Calculated properties

PBEsol Born charges predicts that the cell's unreacted Si-H bonds (8, held in place) around the step SiH2Cl2(g) → SiHCl2* + H* (at two bonded surface atoms (bare Ge and bare Ge)) on Si(110) slab with H atoms on the remaining surface sites (1.3 nm² cell) (remark: not checked against measurements; rough, from few k-points) has a summed IR stretch intensity (before the step, E ⊥ surface) of 58 km/mol.